First-principles data

r2SCAN run on MgPdAl in P63/mmc finished: calculated band gap = 0.0 eV
GW (G₀W₀@r2SCAN) run on V2SiO7 in Pa-3, start: r²SCAN finished: calculated band gap = 4.6 eV